Calculated properties

ordered Zr0.5Ti0.5S (No. 59), 2 + 2 superlattice by GFN1-xTB (tight binding) (remark: doubtful: it relaxed to a cell whose proportions differ from the given one's by over 8%) -> volume 17.0 Å³/atom
MgPb2SnS4 (No. 12) by SCAN+rVV10 (remark: doubtful: it includes the strain energy of another functional's geometry) -> energy of formation -0.81 eV/atom
BaAu3Ga (No. 107) by GGA-PBEsol -> volume 23.0 Å³/atom
NbVFe (No. 123), 1 + 1 superlattice by GGA-PBEsol -> shear modulus (Hill average) 59.63 GPa, Young's modulus (Hill average) 162.9 GPa, Poisson's ratio (Hill average) 0.366, longitudinal speed of sound in a polycrystal 5.900 km/s, transverse speed of sound in a polycrystal 2.711 km/s, elastic Debye temperature 380.8 K
Ga2Se2Te (I41md) by r2SCAN+rVV10 -> onset of strong absorption (10 per μm) 2.791 eV, reflectance at 589 nm 25.03 %, refractive index at 589 nm 3.002, extinction coefficient at 589 nm 0.008, refractive index at 193 nm 1.926, extinction coefficient at 193 nm 1.945
MgPtGa (No. 194) by LDA -> calculated band gap 0.00 eV
Sc2Se3, sheet, two layers, parallel, Se over Se by r2SCAN+D3(BJ) -> binding energy of the two layers 0.219 J/m²
ZnSiO3 (No. 161) by SevenNet-0 (machine-learned potential) -> energy of formation -2.03 eV/atom; vs experiment: ZnSiO3 (phase not stated): formation enthalpy -1260 kJ/mol (298 K)
Hf2ZrSnS7Te (No. 8), 1 + 1 superlattice by r2SCAN+D3(BJ) -> energy of formation -1.43 eV/atom
ordered Ta0.5Nb0.5N (No. 25), 2 + 2 superlattice by GGA-PBEsol -> density of states within about 0.4 eV of the Fermi level 0.138 states/eV per atom
ordered Zr0.5Ti0.5Ni2 (No. 65) by r²SCAN -> lattice constant a 4.467 Å, lattice constant b 7.987 Å, lattice constant c 4.440 Å, density 7.838 g/cm³, mean distance to the nearest neighbour 2.570 Å, mean distance from Ni to its 10 nearest neighbours 2.607 Å
Ni2Al3 (No. 139) by HSE03 -> calculated band gap 0.00 eV
ordered Mg0.5Cd0.5S0.25Se0.75 (No. 8) by HSE06 -> lattice constant a 15.59 Å, lattice constant b 4.233 Å, lattice constant c 7.333 Å, density 4.219 g/cm³, mean distance to the nearest neighbour 2.554 Å, β of the conventional cell 118.1 °
Ni2CuAuSn8 (No. 123), 1 + 1 superlattice by BEEF-vdW (remark: doubtful: it includes the strain energy of another functional's geometry) -> energy of formation -0.04 eV/atom
FeCoC (No. 18), 2 + 2 superlattice by PET-OMat-S (machine-learned potential) -> volume 9.3 Å³/atom
InSb2Se, sheet, two layers, parallel, Sb over Se by r2SCAN+D3(BJ) -> lattice constant a 4.054 Å, mean distance to the nearest neighbour 2.777 Å, height between the outermost atoms 13.99 Å, spacing of the two layers' centres 8.746 Å